Calculated properties

Calculations on Li3LaPt2 [C2/m] with r2SCAN yield a modulus of elasticity in shear of 18 GPa and a Young's modulus (Y) of 49 GPa.
With r2SCAN, we obtain for Ti2TaPt5 [P4/mmm, #123] a modulus of elasticity in shear of 111 GPa and a Young's modulus (Y) of 291 GPa.
Calculations on zircon-type SmAsO4 with r2SCAN yield a modulus of elasticity in shear of 52 GPa and a Young's modulus (Y) of 138 GPa.
Calculations on double perovskite Ca2FeMoO6 with r2SCAN+U yield a modulus of elasticity in shear of 65 GPa and a Young's modulus (Y) of 170 GPa.
With r2SCAN, we obtain for RaZrO3 [Pm-3m, #221] a modulus of elasticity in shear of 100 GPa and a Young's modulus (Y) of 248 GPa.
Calculations on In2SeS2 [I41md, #109] with r2SCAN+rVV10 yield a modulus of elasticity in shear of 12 GPa and a Young's modulus (Y) of 31 GPa.
Calculations on Ta2MoIr [Fm-3m, #225] with r2SCAN yield a modulus of elasticity in shear of 122 GPa and a Young's modulus (Y) of 318 GPa.
With r2SCAN, we obtain for A15 W3Si [Pm-3n] a modulus of elasticity in shear of 153 GPa and a Young's modulus (Y) of 392 GPa.
Calculations on C12F12 [P63/m, #176] with r2SCAN+rVV10 yield a modulus of elasticity in shear of 8 GPa and a Young's modulus (Y) of 21 GPa.
Calculations on Cu3NbSe2S2 [Cmm2, #35] with r2SCAN yield a modulus of elasticity in shear of 26 GPa and a Young's modulus (Y) of 65 GPa.
Calculations on telluronevskite (Bi3TeSe2) [P-3m1] with r2SCAN+D4 yield a modulus of elasticity in shear of 17 GPa and a Young's modulus (Y) of 44 GPa.
With r2SCAN, we obtain for MgAlSi [Pnma, #62] a modulus of elasticity in shear of 35 GPa and a Young's modulus (Y) of 91 GPa.
With r2SCAN, we obtain for Chevrel-phase LaMo6Se8 a modulus of elasticity in shear of 34 GPa and a Young's modulus (Y) of 89 GPa.
With r2SCAN, we obtain for Sc7Ir2S2 [Imm2] a modulus of elasticity in shear of 44 GPa and a Young's modulus (Y) of 115 GPa.
With r2SCAN+rVV10, we obtain for Tl2ThTe3 [C2/m, #12] a modulus of elasticity in shear of 15 GPa and a Young's modulus (Y) of 40 GPa.
Calculations on Fe2CoPt5 [Pbam] with r2SCAN yield a modulus of elasticity in shear of 97 GPa and a Young's modulus (Y) of 255 GPa.
With r2SCAN+U, we obtain for BaY2NiO5 [Immm, #71] a modulus of elasticity in shear of 76 GPa and a Young's modulus (Y) of 195 GPa.
With PBEsol, we obtain for Ti63Fe [Fmm2, #42] a modulus of elasticity in shear of 40 GPa and a Young's modulus (Y) of 107 GPa.
Calculations on Ba2CuSi [R3m, #160] with r2SCAN yield a modulus of elasticity in shear of 6 GPa and a Young's modulus (Y) of 17 GPa.
With r2SCAN+rVV10, we obtain for AgAu [R-3m, #166] a modulus of elasticity in shear of 30 GPa and a Young's modulus (Y) of 84 GPa.
With r2SCAN, we obtain for Li2Cu3Zn [R-3m, #166] a modulus of elasticity in shear of 39 GPa and a Young's modulus (Y) of 101 GPa.
Calculations on Sm2Hf2O7 [Fd-3m] with r2SCAN yield a modulus of elasticity in shear of 102 GPa and a Young's modulus (Y) of 259 GPa.
Calculations on Li2HfF6 [P-31m, #162] with r2SCAN yield a modulus of elasticity in shear of 43 GPa and a Young's modulus (Y) of 106 GPa.
Calculations on Li3Cu6Al [P21/m, #11] with PBEsol yield a modulus of elasticity in shear of 37 GPa and a Young's modulus (Y) of 97 GPa.